Formula; Space group; Case; Theory; Remark; Result
beta-Si3N4; P63/m; Pb on Si's site, charge 0, atom: N with 2 Si at 1.69 Å and 1 Pb at 2.04 Å, 2.0 Å from the defect; r2SCAN ΔSCF; such values missed their lab check; "ΔEB(N 1s) relative to the same site in the perfect lattice -0.47 eV; N 1s core-level shift with respect to the site-averaged pristine bulk value -0.37 eV; initial-state component of the nitrogen 1s XPS chemical shift, referenced to the same crystallographic site in the defect-free host -0.03 eV; core-hole screening component of the nitrogen 1s XPS chemical shift vs. the same crystallographic site in the defect-free crystal -0.44 eV"
hydroxylated monoclinic HfO2(-111), with 2.3 terminal OH and 2.3 bridging OH per nm²; -; "N atom (bonded to 3 H, and to Hf of the surface; donating an H bond to O) of intact adsorbed NH3, coverage 0.76 per nm²"; HSE06 ΔSCF on r2SCAN+rVV10 geometries; not checked against measurements; XPS chemical shift of N 1s vs. N bonded to 3 H in NH3(g) -0.40 eV
bare Ru(0001) slab; -; N atom (bonded to O, and to 3 Ru of the surface) of intact adsorbed NO, at a coverage of 0.99/nm²; RPBE ΔSCF on r2SCAN+rVV10 geometries; not checked against measurements; nitrogen 1s core-electron binding energy shift (ΔCEBE) from N bonded to 3 H in gaseous NH3, after addition of the work function of the surface without adsorbate -0.85 eV
amorphous SiO2 with 4.1 OH per nm²; -; "N atom (in C6H14NSi; bonded to 2 C and Si; accepting an H bond from O) of the adsorbed product of the step O-H* + SiMe3(NC4H8) → O-SiMe2(NC4H8)* + CH4, coverage 0.69 per nm²"; r2SCAN ΔSCF on r2SCAN+rVV10 geometries; "not checked against measurements; one small patch, and a learned potential made the glass; the surface is metastable, as it has a lower form; the product may have lower forms"; "core-level N 1s binding-energy shift (relative to N bonded to 2 C and Si in gaseous SiMe3(NC4H8)) 0.87 eV; initial-state part of the N 1s shift (relative to N bonded to 2 C and Si in gaseous SiMe3(NC4H8)) 1.64 eV; final-state (screening) part of the N 1s shift (relative to N bonded to 2 C and Si in gaseous SiMe3(NC4H8)) -0.77 eV"
A-type La2O3; -; N_{O}–H_{i} complex, charge 0, on the O site with 6 La at 2.73 Å, atom: N with 1 H at 1.02 Å, 6 La at 2.68 to 2.88 Å and 6 O at 3.11 to 3.18 Å, part of the defect; PBEsol ΔSCF on r2SCAN geometries; such values missed their lab check; N 1s binding energy minus that of nitrogen substituting for oxygen in charge state -1 1.42 eV
Si(100)-(2×1):H with H–Si–Si–H dimers; -; "N atom (in C3H8N; bonded to 2 C, and to Si of the surface) of the adsorbed product of the step Si-H* + Hf(NEtMe)4 → Si-NEtMe* + HfH(NEtMe)3, at a coverage of 0.85/nm²"; r2SCAN ΔSCF on r2SCAN+rVV10 geometries; "not checked against measurements; the product may have lower forms"; "ΔBE(N 1s) relative to N bonded to 2 C and 1 Hf in Hf(NEtMe)4(g) -0.06 eV; initial-state N 1s binding energy shift with respect to N bound to 2 C and Hf in gaseous TEMAH 1.20 eV; relaxation contribution to the N 1s chemical shift, referenced to N bonded to 2 C and one Hf in the free Hf(NEtMe)4 molecule -1.26 eV"
Si3N4/Al0.25Ga0.75N stack with interfaces on the polar Al0.25Ga0.75N faces; -; "N atom (bonded to 1 Al at 1.89 Å and 3 Ga at 1.95 Å; 1.4 Å into the Al0.25Ga0.75N from the interface at the metal face (0001) of Al0.25Ga0.75N) in a stack"; r2SCAN ΔSCF on HSE06 geometries; "atoms' shifts narrowly missed their lab check; one small model of the interface"; EB − ⟨EB⟩ for N 1s (average taken inside the Al0.25Ga0.75N) -0.06 eV
bare W(110) slab; -; "N atom (in C8H23N4Zr; bonded to 2 C and Zr) of reacted Zr(NMe2)4 (split into C8H23N4Zr (on W) and H (on W)), at a coverage of 0.88/nm²"; PBEsol ΔSCF on r2SCAN+rVV10 geometries; "not checked against measurements; other products may be lower; the hole is probably overscreened in this small cell; a charge-transfer final state, so the main line may lie higher"; N 1s photoemission binding-energy shift ΔEb from the N site bonded to 2 C and Zr in the gas-phase TDMAZr precursor, corrected by adding the surface's pre-adsorption work function 0.33 eV